Q: What does ωB97X-D3(BJ) give for the insertion TaF5(g) + SiCl2(g) → Ta(SiCl2F)F4(g)?
A: The Hirshfeld charge on the Ta in the product is 0.85 e and the Hirshfeld charge on the Si in the product is 0.29 e.